DFT results

crystal  system  theory  remark  result
clean Cu(100)  S atom (bonded to 2 H, and to Cu of the surface) of intact adsorbed H2S, surface coverage 0.99 nm⁻²  PBEsol ΔSCF on r2SCAN+rVV10 geometries  not checked against measurements  shift in S 2p3/2 core ionisation energy (binding energy plus adsorbate-free surface work function) relative to sulfur attached to 2 H in H2S gas -1.49 eV
bare Ru(0001)  S atom (bonded to C, and to Ru of the surface) of intact adsorbed COS, coverage 0.99 per nm²  PBEsol ΔSCF on r2SCAN+rVV10 geometries  not checked against measurements; at best metastable, as a reacted form is lower  ΔBE(S 2p3/2) vs. S bonded to C in COS(g) (adsorbate-free surface work function Φ added) -1.99 eV